First-principles data

PET-OMat-S (machine-learned potential) gives Ti<sub>4</sub>NiPt (space group P4/mmm, no. 123) (1 + 1 superlattice) a cell volume per atom of 15 Å3/atom.